Computed values

At the r2SCAN+D3(BJ) level, Cu2Ga2S3Se (R3m) shows a density ρ of 4.672 g/cm^3, a mean nearest-neighbour distance of 2.296 Å, a lattice parameter along the a axis of 3.636 Å, a lattice parameter c of 41.13 Å and a ⟨dNN⟩ (Cu site, 4-fold coordination) of 2.323 Å.

According to DFT (r2SCAN), ZrAuZn2 (Fm-3m) has a density ρ of 10.58 g/cm^3, a mean nearest-neighbour distance of 2.774 Å, a lattice parameter along the a axis of 6.406 Å and a ⟨dNN⟩ (Zr site, 8-fold coordination) of 2.774 Å.

At the r2SCAN+rVV10 level, Mg2CuI6 (C2/m) shows a density ρ of 4.956 g/cm^3, a mean nearest-neighbour distance of 2.848 Å, a lattice parameter along the a axis of 18.18 Å, a unit-cell edge length b of 4.044 Å, a lattice parameter c of 8.198 Å and an angle between the a and c axes of the conventional cell of 103.7 °.

According to DFT (r2SCAN), cubic perovskite BZO (ε_[001] = -2%, uniaxial) has a density ρ of 6.247 g/cm^3, a mean nearest-neighbour distance of 2.259 Å, a min. O–1NN distance of 2.061 Å, a maximum first-shell O–neighbour separation r_max of 2.112 Å and a mean lateral strain ε_lat of 0.438 %. Measurements on unstrained BaZrO3 (cubic, Pm-3m) find a density of 6.26 g/cm³ (theoretical (X-ray) density).

At the DFT (r2SCAN) level, ordered Zr0.5Ti0.5N (R-3m) shows a density ρ of 6.431 g/cm^3, a mean nearest-neighbour distance of 2.186 Å, a lattice parameter along the a axis of 3.129 Å, a lattice parameter c of 15.26 Å and a shortest Ti nearest-neighbor distance of 2.162 Å.

According to DFT (r2SCAN), silicon carbide (P42/mnm) has a density ρ of 3.098 g/cm^3, a mean nearest-neighbour distance of 1.859 Å, a lattice parameter along the a axis of 5.287 Å, a lattice parameter c of 3.075 Å and a shortest Si nearest-neighbor distance of 1.859 Å. Measurements on SiC (mixed 4H and 6H, P63mc) find a density of 3.21 g/cm³ (ceramic, sintered with 1.5 wt% C added, about 0.6 wt% O in powder).

At the DFT (PBEsol) level, VCo (Cmmm) shows a density ρ of 8.067 g/cm^3, a mean nearest-neighbour distance of 2.437 Å, a lattice parameter along the a axis of 5.649 Å, a unit-cell edge length b of 6.157 Å, a lattice parameter c of 2.601 Å and a ⟨dNN⟩ (Co site, 13-fold coordination) of 2.566 Å.

At the rVV10 level, TaV2S5Se (P3m1) shows a density ρ of 5.059 g/cm^3, a mean nearest-neighbour distance of 2.439 Å, a lattice parameter along the a axis of 3.297 Å, a lattice parameter c of 18.20 Å and a ⟨dNN⟩ (V site, 6-fold coordination) of 2.430 Å.

According to DFT (r2SCAN), half-Heusler ZrCoAs (+2.4% (001) biaxial strain) has a density ρ of 7.401 g/cm^3, a mean nearest-neighbour distance of 2.542 Å, a min. Zr–1NN distance of 2.542 Å, a maximum first-shell Zr–neighbour separation r_max of 2.542 Å and a lattice strain perpendicular to the (001) planes of -1.445 %.

At the DFT (r2SCAN) level, InAlPBi (Pmc21) shows a density ρ of 5.596 g/cm^3, a mean nearest-neighbour distance of 2.549 Å, a lattice parameter along the a axis of 4.230 Å, a unit-cell edge length b of 7.502 Å, a lattice parameter c of 7.140 Å and a ⟨dNN⟩ (Bi site, 4-fold coordination) of 2.791 Å.

At the DFT (PBEsol) level, W2IrCuAl2 (F222) shows a density ρ of 12.68 g/cm^3, a mean nearest-neighbour distance of 2.509 Å, a lattice parameter along the a axis of 4.877 Å, a unit-cell edge length b of 7.871 Å, a lattice parameter c of 9.244 Å and a W-site bond distance averaged over the first neighbor shell of 2.570 Å.

At the DFT (r2SCAN) level, In2AlGaSe4 (I-42m) shows a density ρ of 5.177 g/cm^3, a mean nearest-neighbour distance of 2.556 Å, a lattice parameter along the a axis of 8.243 Å, a lattice parameter c of 6.063 Å, an average nearest-neighbor distance around Ga (CN = 4) of 2.413 Å and an average nearest-neighbor distance around Al (CN = 4) of 2.394 Å.

At the DFT (r2SCAN) level, CdTlSbTe (R3m) shows a density ρ of 6.433 g/cm^3, a mean nearest-neighbour distance of 2.846 Å, a lattice parameter along the a axis of 4.694 Å, a lattice parameter c of 22.98 Å and a ⟨dNN⟩ (Tl site, 4-fold coordination) of 2.886 Å.

According to DFT (r2SCAN), TiRh2In (P4/mmm) has a density ρ of 9.793 g/cm^3, a mean nearest-neighbour distance of 2.700 Å, a lattice parameter along the a axis of 3.193 Å, a lattice parameter c of 6.129 Å and a ⟨dNN⟩ (In site, 14-fold coordination) of 2.945 Å.

According to DFT (r2SCAN), Cs2CdCl3I (I4mm) has a density ρ of 3.896 g/cm^3, a mean nearest-neighbour distance of 2.949 Å, a lattice parameter along the a axis of 5.399 Å, a lattice parameter c of 17.88 Å and a ⟨dNN⟩ (Cd site, 5-fold coordination) of 2.671 Å.

According to hybrid DFT (HSE06), Na2ScO6Br (R-3) has a density ρ of 4.117 g/cm^3, a mean nearest-neighbour distance of 1.907 Å, a lattice parameter along the a axis of 5.349 Å, a lattice parameter c of 13.03 Å and a ⟨dNN⟩ (Br site, 6-fold coordination) of 1.755 Å.

At the DFT (PBEsol) level, Al2TeS (R3m) shows a density ρ of 4.273 g/cm^3, a mean nearest-neighbour distance of 2.669 Å, a lattice parameter along the a axis of 3.759 Å, a lattice parameter c of 20.35 Å and a ⟨dNN⟩ (Al site, 6-fold coordination) of 2.762 Å.

At the hybrid DFT (HSE06) level, Pb4HgS2Se3 (R3m) shows a density ρ of 6.201 g/cm^3, a mean nearest-neighbour distance of 2.780 Å, a lattice parameter along the a axis of 4.292 Å, a lattice parameter c of 67.00 Å and a ⟨dNN⟩ (Pb site, 4-fold coordination) of 2.946 Å.

According to r2SCAN+rVV10, V3PtS3Se5 (P3m1) has a density ρ of 5.775 g/cm^3, a mean nearest-neighbour distance of 2.438 Å, a lattice parameter along the a axis of 3.441 Å, a lattice parameter c of 23.53 Å and a ⟨dNN⟩ (V site, 6-fold coordination) of 2.467 Å.

According to hybrid DFT (HSE06), Sc3InGa2N6 (Pmmm) has a density ρ of 5.961 g/cm^3, a mean nearest-neighbour distance of 2.178 Å, a lattice parameter along the a axis of 3.125 Å, a unit-cell edge length b of 4.479 Å, a lattice parameter c of 9.416 Å and a ⟨dNN⟩ (Ga site, 6-fold coordination) of 2.186 Å.

At the DFT (r2SCAN) level, Nb2Fe3Sn2 (R3m) shows a density ρ of 9.032 g/cm^3, a mean nearest-neighbour distance of 2.578 Å, a lattice parameter along the a axis of 4.264 Å, a lattice parameter c of 20.70 Å and a Fe-site bond distance averaged over the first neighbor shell of 2.736 Å.

At the DFT (r2SCAN) level, ZrV5Ga2N2 (Amm2) shows a density ρ of 6.776 g/cm^3, a mean nearest-neighbour distance of 2.144 Å, a lattice parameter along the a axis of 8.313 Å, a unit-cell edge length b of 2.977 Å, a lattice parameter c of 10.17 Å and an average nearest-neighbor distance around Zr (CN = 2) of 2.235 Å.

According to DFT (PBEsol), Ag4IClBr2 (I-4) has a density ρ of 5.373 g/cm^3, a mean nearest-neighbour distance of 2.617 Å, a lattice parameter along the a axis of 6.168 Å, a lattice parameter c of 12.24 Å and a ⟨dNN⟩ (Ag site, 4-fold coordination) of 2.666 Å.

According to DFT (r2SCAN), BeZnPb2As4 (I-42m) has a density ρ of 6.533 g/cm^3, a mean nearest-neighbour distance of 2.417 Å, a lattice parameter along the a axis of 5.897 Å, a lattice parameter c of 11.53 Å and a ⟨dNN⟩ (Pb site, 4-fold coordination) of 2.705 Å.

At the DFT (r2SCAN) level, Sc4PdHg (P4/mmm) shows a density ρ of 6.236 g/cm^3, a mean nearest-neighbour distance of 2.943 Å, a lattice parameter along the a axis of 3.295 Å, a lattice parameter c of 11.94 Å and a Sc-site bond distance averaged over the first neighbor shell of 3.250 Å.

According to DFT (PBEsol), Zr3AgZn2 (P4/mmm) has a density ρ of 7.766 g/cm^3 and an average nearest-neighbor distance around Ag (CN = 14) of 3.148 Å.

According to DFT (r2SCAN), InAl3P2Sb2 (C2) has a density ρ of 4.035 g/cm^3, a mean nearest-neighbour distance of 2.479 Å, a lattice parameter along the a axis of 13.10 Å, a unit-cell edge length b of 5.920 Å, a lattice parameter c of 5.933 Å and an angle between the a and c axes of the conventional cell of 116.3 °.

At the DFT (r2SCAN) level, ZrTaTi2 (Fm-3m) shows a density ρ of 8.235 g/cm^3, a mean nearest-neighbour distance of 2.888 Å, a lattice parameter along the a axis of 6.670 Å and a ⟨dNN⟩ (Ti site, 8-fold coordination) of 2.888 Å.

At the DFT (PBEsol) level, NbZr4Zn3 (P4/mmm) shows a density ρ of 7.394 g/cm^3, a mean nearest-neighbour distance of 2.876 Å, a lattice parameter along the a axis of 3.369 Å, a lattice parameter c of 12.94 Å and a ⟨dNN⟩ (Nb site, 12-fold coordination) of 3.035 Å.

At the rev-vdW-DF2 level, ordered ZrS1.5Se0.5 (P3m1) shows a density ρ of 4.300 g/cm^3, a mean nearest-neighbour distance of 2.606 Å, a lattice parameter along the a axis of 3.589 Å, a lattice parameter c of 12.38 Å and a ⟨dNN⟩ (Zr site, 6-fold coordination) of 2.618 Å.

At the DFT (r2SCAN) level, Mo4Rh3Pt (Cmm2) shows a density ρ of 12.59 g/cm^3, a mean nearest-neighbour distance of 2.696 Å, a lattice parameter along the a axis of 5.466 Å, a unit-cell edge length b of 8.840 Å, a lattice parameter c of 4.845 Å and a ⟨dNN⟩ (Rh site, 12-fold coordination) of 2.745 Å.

According to DFT (r2SCAN), BaAl2PtAu (I4mm) has a density ρ of 8.601 g/cm^3, a mean nearest-neighbour distance of 2.717 Å, a lattice parameter along the a axis of 4.359 Å, a lattice parameter c of 11.86 Å and a ⟨dNN⟩ (Al site, 8-fold coordination) of 2.823 Å.